Simulation summary

We ran PBE+D3(BJ) on CeO in R3m (at 3 GPa) (remark: not the ground state) and found that its net magnetic moment is 0.1 μB per atom.